First-principles data

1. AsO5Sb (P2_12_12_1, #19), Cl at the O position, crystallographic site 4a located at 0.05, 0.5, 0.97: r2SCAN with HSE06 band edges (−1/+1) charge transition level above the VBM 2.83 eV, (−1/+1) charge transition level below the CBM 1.14 eV